Computed values

At the PW6B95-D3(BJ)//ωB97X-D3(BJ) level, the gas-phase abstraction reaction of SiH$_{3}$N(CH$_{3}$)$_{2}$ with CF$_{3}$ to give SiH$_{3}$N(CH$_{2}$)(CH$_{3}$) and CHF$_{3}$ (remark: the same calculation in ωB97M-V missed its lab check on activation energies) shows a ΔH‡(298 K) relative to separated reactants on the doublet surface of 7.7 kJ mol⁻¹.
According to ωB97M-V//ωB97X-D3(BJ), the gas-phase protolysis Ti(CH3)2Cp2 + CH3OH → Ti(CH3O)(CH3)Cp2 + CH4 (remark: this method missed its lab check on activation energies) has a Δ‡H at 298 K (singlet PES, referenced to separated reactants) of 71.5 kJ mol⁻¹.
According to PW6B95-D3(BJ)//ωB97X-D3(BJ), the gas-phase ligand exchange Al(CH3)2Cl + SiF4 → Al(CH3)ClF + SiF3CH3 (remark: not checked against measurements) has a Δ‡H at 298 K (singlet PES, referenced to separated reactants) of 33.5 kJ mol⁻¹.
According to PW6B95-D3(BJ)//ωB97X-D3(BJ), Cu(acac) + NH$_{3}$ → CuH(acac)(NH$_{2}$) (oxidative addition, gas phase) (acac: acetylacetonate) (remark: the same calculation in ωB97M-V missed its lab check on activation energies) has an activation enthalpy at 298 K relative to the separated reactants on the triplet surface of 242.6 kJ mol⁻¹.
According to r2SCAN-D4//ωB97X-D3(BJ), the gas-phase protolysis Cu(P(CH3)3)Cp + CH3OH → Cu(P(CH3)3)(CH3O) + CpH (remark: the same calculation in ωB97M-V missed its lab check on activation energies; the saddle lies below the separated products) has a Δ‡H at 298 K (singlet PES, referenced to separated reactants) of 40.1 kJ mol⁻¹.
At the PBE0-D3(BJ)//ωB97X-D3(BJ) level, the gas-phase addition Mo((CH3)3CN)2Cl2 + SiH4 → MoH(SiH3NC(CH3)3)((CH3)3CN)Cl2 (remark: not checked against measurements) shows a Δ‡H at 298 K (singlet PES, referenced to separated reactants) of 64.7 kJ mol⁻¹.
At the r2SCAN-D4//ωB97X-D3(BJ) level, the protonolysis reaction SiBr$_{2}$(NH$_{2}$)$_{2}$(g) + NH$_{3}$(g) → SiBr(NH$_{2}$)$_{3}$(g) + HBr(g) (remark: the same calculation in ωB97M-V missed its lab check on activation energies; the saddle lies below the separated products; a lower saddle may exist) shows a Δ‡H at 298 K (singlet PES, referenced to separated reactants) of -16.4 kJ mol⁻¹.
At the ωB97M-V//ωB97X-D3(BJ) level, the protonolysis reaction Mo(CH$_{3}$O)Cl$_{3}$(g) + CH$_{3}$OH(g) → Mo(CH$_{3}$O)$_{2}$Cl$_{2}$(g) + HCl(g) (remark: this method missed its lab check on activation energies; the saddle lies below the separated products) shows an activation enthalpy at 298 K relative to the separated reactants on the triplet surface of -18.3 kJ mol⁻¹.
At the CCSD(T)//ωB97X-D3(BJ) level, the protonolysis reaction SiCl(CH$_{3}$)$_{3}$(g) + CH$_{3}$CH$_{2}$OH(g) → Si(CH$_{3}$)$_{3}$(OCH$_{2}$CH$_{3}$)(g) + HCl(g) (remark: the same calculation in ωB97M-V missed its lab check on activation energies) shows a Δ‡H at 298 K (singlet PES, referenced to separated reactants) of 91.2 kJ mol⁻¹.
According to CCSD(T)//ωB97X-D3(BJ), the ligand-exchange pathway from ZrF$_{4}$ + SiH$_{2}$I$_{2}$ to ZrF$_{3}$I + SiH$_{2}$FI in the gas phase (remark: not checked against measurements; its basis overbinds saddles with such heavy atoms, so the barrier is probably too low) has a Δ‡H at 298 K (singlet PES, referenced to separated reactants) of 34.3 kJ mol⁻¹.
At the PBE0-D3(BJ)//ωB97X-D3(BJ) level, the ligand-exchange pathway from WH$_{3}$(O)Cl + SiH$_{4}$ to WH$_{4}$(O) + SiH$_{3}$Cl in the gas phase (remark: not checked against measurements; the saddle lies below the separated products) shows a Δ‡H at 298 K (singlet PES, referenced to separated reactants) of 58.3 kJ mol⁻¹.
According to PW6B95-D3(BJ)//ωB97X-D3(BJ), the gas-phase protolysis SnCl2 + CH3C(O)OH → Sn(CH3C(O)O)Cl + HCl (remark: the same calculation in ωB97M-V missed its lab check on activation energies) has a Δ‡H at 298 K (singlet PES, referenced to separated reactants) of 1.2 kJ mol⁻¹.
At the r2SCAN-D4//ωB97X-D3(BJ) level, the gas-phase protolysis TaH3Cp2 + HI → TaH2Cp2I + H2 (remark: the same calculation in ωB97M-V missed its lab check on activation energies) shows a Δ‡H at 298 K (singlet PES, referenced to separated reactants) of 44.7 kJ mol⁻¹.
According to r2SCAN-D4//ωB97X-D3(BJ), the gas-phase ligand exchange NiCl2 + SiH3N(CH3)2 → Ni(N(CH3)2)Cl + SiH3Cl (remark: not checked against measurements; the saddle lies below the separated products) has an activation enthalpy at 298 K relative to the separated reactants on the triplet surface of -6.8 kJ mol⁻¹.
At the r2SCAN-D4//ωB97X-D3(BJ) level, the gas-phase abstraction Ir(EtCp)(CO)2 + H → Ir(cyclo[C(CHCH3)CHCHCHCH])(CO)2 + H2 (remark: the same calculation in ωB97M-V missed its lab check on activation energies) shows a ΔH‡(298 K) relative to separated reactants on the doublet surface of -8.1 kJ mol⁻¹.
At the ωB97M-V//ωB97X-D3(BJ) level, the gas-phase protolysis Sc(Me-amd)Cp2 + CH3OH → Sc(Me-amd)(CH3O)Cp + CpH (Me-amd: N,N'-dimethylacetamidinate) (remark: this method missed its lab check on activation energies) shows a Δ‡H at 298 K (singlet PES, referenced to separated reactants) of 41.5 kJ mol⁻¹.